- gas-phase reaction BiH2(iBu) → BiH3 + Me2C=CH2: ωB97M-V//PBE0-D3(BJ) (remark: not checked against measurements) ΔH_rxn at 298 K 77.5 kJ/mol, ΔG (298 K, 1 bar) 33 kJ/mol, ΔG (500 K, 1 bar) 2 kJ/mol, ΔG (700 K, 1 bar) -28 kJ/mol
- gas-phase reaction SiI3OCH3 → SiI2OCH3 + I: ωB97M(2)//PBE0-D3(BJ) Δ_rH(298 K) 297.2 kJ/mol
- the gas-phase insertion In(CH3)3 + SiF2 → In(SiF2CH3)(CH3)2: PBE0-D3(BJ)//ωB97X-D3(BJ) Δ_rH(298 K) -194.2 kJ/mol
- gas-phase reaction WF4 → WF3 + F: RPBE//PBE0-D3(BJ) Δ_rH(298 K) 506.2 kJ/mol
- gas-phase reaction SiI3OH → SiI2OH + I: ωB97M(2)//PBE0-D3(BJ) (remark: not checked against measurements) Δ_rH(298 K) 292.8 kJ/mol
- gas-phase reaction MoO2Br2 + C6H5OH → MoO(OC6H5)(OH)Br2, second reactant: a molecular model of a phenolic hydroxyl; surface modeled: an oxidised carbon mask, or a resist: PW6B95-D3(BJ)//ωB97X-D3(BJ) (remark: not checked against measurements) Δ_rH(298 K) -27.3 kJ/mol
- gas-phase reaction HfCpCl3 + cyclo[OSiH2OSiH2] → Hf(OSiH2OSiH2(cyclo[CHCHCHCHCH]))Cl3, second reactant: a molecular model of a siloxane ring of two Si; surface modeled: silica: PBE0-D3(BJ)//ωB97X-D3(BJ) (remark: not checked against measurements) Δ_rH(298 K) -50.2 kJ/mol
- gas-phase reaction ZrI4 + H2O → ZrI3(OH) + HI: ωB97M(2)//PBE0-D3(BJ) (remark: not checked against measurements) ΔH_rxn at 298 K 8.0 kJ/mol
- bimolecular oxidative-addition reaction between MoBr4(g) and Si2H6(g) producing Mo(SiH3)2Br4(g): ωB97M-V//ωB97X-D3(BJ) (remark: this method missed its lab check on transition metals' reaction enthalpies) Δ_rH(298 K) 110.8 kJ/mol, reaction Gibbs energy Δ_rG at 100 °C and 1 bar 178.8 kJ/mol, reaction Gibbs energy Δ_rG at 200 °C and 1 bar 196.6 kJ/mol, reaction Gibbs energy Δ_rG at 300 °C and 1 bar 214.2 kJ/mol, reaction Gibbs energy Δ_rG at 400 °C and 1 bar 231.5 kJ/mol
- gas-phase reaction MoOF4 + SiH(NH2)3 → MoH(OSi(NH2)3)F4, second reactant: a molecular model of a hydride on nitride; surface modeled: silicon nitride: PBE0-D3(BJ)//ωB97X-D3(BJ) (ωB97X-V for some structures) (remark: not checked against measurements; the new group bends back onto the metal, which a surface may not allow) Δ_rH(298 K) -37.4 kJ/mol
- gas-phase reaction Al(CH3CH(CH3)O)(CH3)2 + cyclo[NHSiH2NHSiH2] → Al(NHSiH2NHSiH2OCH(CH3)2)(CH3)2, second reactant: a molecular model of a silazane ring of two Si; surface modeled: silicon nitride: r2SCAN-D4//ωB97X-D3(BJ) (remark: not checked against measurements; the new group bends back onto the metal, which a surface may not allow; a structure keeps a stray imaginary mode; the bond is only partly broken in the product) Δ_rH(298 K) -173.2 kJ/mol
- the gas-phase reaction BHBr2 → BHBr + Br: ωB97M(2)//PBE0-D3(BJ) (remark: not checked against measurements) Δ_rH(298 K) 432.1 kJ/mol
- gas-phase reaction Pt(PF3)4 → Pt(PF3)3 + PF3: optB88-vdW//PBE0-D3(BJ) (remark: not checked against measurements) Δ_rH(298 K) 89.0 kJ/mol
- gas-phase reaction As(OEt)3 + NH3 → As(NH2)(OEt)2 + EtOH: r2SCAN-D4//PBE0-D3(BJ) (remark: not checked against measurements) ΔH_rxn at 298 K 31.5 kJ/mol
- gas-phase reaction OsCp2 + HF → OsCpF + CpH: ωB97M-V//PBE0-D3(BJ) (remark: not checked against measurements) ΔH_rxn at 298 K 253.3 kJ/mol, ΔG (298 K, 1 bar) 235 kJ/mol, ΔG (500 K, 1 bar) 223 kJ/mol, ΔG (700 K, 1 bar) 211 kJ/mol
- gas-phase reaction Hf(CH3O)3Cp + cyclo[NHSiH2NHSiH2] → Hf(NHSiH2NHSiH2(cyclo[CHCHCHCHCH]))(CH3O)3, second reactant: a molecular model of a silazane ring of two Si; surface modeled: silicon nitride: ωB97M-V//ωB97X-D3(BJ) (remark: not checked against measurements; the new group bends back onto the metal, which a surface may not allow; a structure keeps a stray imaginary mode) Δ_rH(298 K) -24.8 kJ/mol, reaction Gibbs energy Δ_rG at 100 °C and 1 bar 40.1 kJ/mol, reaction Gibbs energy Δ_rG at 200 °C and 1 bar 58.7 kJ/mol, reaction Gibbs energy Δ_rG at 300 °C and 1 bar 77.3 kJ/mol, reaction Gibbs energy Δ_rG at 400 °C and 1 bar 95.9 kJ/mol
- the gas-phase reaction CH2NH → CH2N + H: r2SCAN+rVV10//PBE0-D3(BJ) Δ_rH(298 K) 346.9 kJ/mol
- gas-phase reaction IrCl3 + SiH4 → IrHCl2 + SiH3Cl: ωB97M-V//PBE0-D3(BJ) (remark: not checked against measurements) ΔH_rxn at 298 K -105.6 kJ/mol, ΔG (298 K, 1 bar) -109 kJ/mol, ΔG (500 K, 1 bar) -112 kJ/mol, ΔG (700 K, 1 bar) -116 kJ/mol
- gas-phase reaction MoCp2 + HOSiH2OSiH2OH → MoH(OSiH2OSiH2OH)Cp2, second reactant: a molecular model of a pair of neighbouring silanols; surface modeled: silica: PBE0-D3(BJ)//ωB97X-D3(BJ) (remark: not checked against measurements) Δ_rH(298 K) -125.5 kJ/mol
- the gas-phase oxidative addition W(CO)5 + SiH2Cl2 → W(SiH2Cl)Cl(CO)5: r2SCAN-D4//ωB97X-D3(BJ) (remark: the same calculation in ωB97M-V missed its lab check on transition metals' reaction enthalpies) Δ_rH(298 K) -21.3 kJ/mol
- vapor-phase ligand metathesis of WCl6 with Al(C2H5)3 giving W(C2H5)Cl5 and Al(C2H5)2Cl: PW6B95-D3(BJ)//ωB97X-D3(BJ) (remark: not checked against measurements) Δ_rH(298 K) -77.6 kJ/mol
- gas-phase reaction MoO2Cl2 + NH3 → MoO2Cl(NH2) + HCl: PBE0-D3(BJ) (remark: not checked against measurements) ΔH_rxn at 298 K 42.0 kJ/mol, molar reaction entropy Δ_rS_m at 298 K and 1 bar 0 J/(mol K)
- gas-phase reaction MoO2Br2 + NH3 → MoO2Br(NH2) + HBr: CCSD(T)//PBE0-D3(BJ) (remark: not checked against measurements) ΔH_rxn at 298 K 49.3 kJ/mol
- the gas-phase silylation TaF5 + Si2H6 → Ta(SiH3)F4 + SiH3F: CCSD(T)//ωB97X-D3(BJ) (remark: not checked against measurements) Δ_rH(298 K) 46.4 kJ/mol